First-principles data

r2SCAN run on monoclinic Li2CaLa3Co3Cu3 (C2, No. 5) finished: mean separation ⟨d⟩ between calcium and its 7 closest neighbors = 2.964 angstrom, mean separation ⟨d⟩ between lithium and its 7 closest neighbors = 2.926 angstrom
MS-B86bl run on monoclinic AgSb3O6 (P2/m, No. 10), with the lattice vectors of AgBi3O6 finished: calculated band gap = 0.00 eV
r²SCAN+D3(BJ) run on trigonal Pt3TeSSe4 (P3m1, No. 156) finished: atomic volume = 21.2 Å^3/atom
HSE06 run on trigonal BaInSiH (P3m1, No. 156) finished: calculated band gap = 0.98 eV
HSE06 run on tetragonal BeZn3Te4 (I-42m, No. 121) finished: calculated band gap = 2.72 eV
HISS+SOC run on orthorhombic Ga3BP4 (Pmm2, No. 25) finished: calculated lowest direct bandgap = 1.883 eV
r²SCAN-L run on tetragonal LaRh2B2N (I4/mmm, No. 139) finished: atomic volume = 12.7 Å^3/atom
r2SCAN run on Ir5Ni (P4/mmm), -1% biaxial strain in the (110) plane finished: density of states within about 0.2 eV of the Fermi energy = 0.926 states/eV per atom, energy difference ΔE with respect to the unstrained lattice = 5.082 meV/atom, direction-averaged in-plane stress σ_ip (positive for tension) = -6.201 GPa
SevenNet-0 (machine-learned potential) run on cubic Cs3SO4H (P-43m, No. 215) finished: atomic volume = 25.1 Å^3/atom
r2SCAN run on tetragonal MoGeSi (I4mm, No. 107) finished: crystal density = 7.672 g cm⁻³, average nearest-neighbour interatomic distance = 2.615 angstrom, a-axis lattice constant = 3.260 angstrom, c = 8.009 angstrom, Mo-site bond length averaged over the 12 nearest neighbours = 2.759 angstrom
PBEsol run on MgRhSb (F-43m) finished: lowest optical phonon frequency at Γ (imaginary shown as negative) = 170.4 cm^-1
HSEsol run on In2AlGaSe6 (P1) (remark: doubtful) finished: directionally averaged hole effective mass (harmonic mean) = 0.498 m_0
HISS run on tetragonal SrGe3Si (I4mm, No. 107) finished: calculated band gap = 0.00 eV
PBEsol run on TlMgAlCl6 (P312) finished: static ε_r = 9.1
N12 run on trigonal ordered Cd0.75Hg0.25S0.5Te0.5 (P3m1, No. 156) finished: Hill shear modulus = 15.03 GPa, Young's modulus (Voigt–Reuss–Hill average) = 40.58 GPa, c11 = 65.81 GPa, c12 = 36.67 GPa, c13 = 30.73 GPa, c33 = 78.77 GPa
LDA run on monoclinic Nb5V (C2/m, No. 12) finished: density of states within about 0.2 eV of the Fermi energy = 1.568 states/eV per atom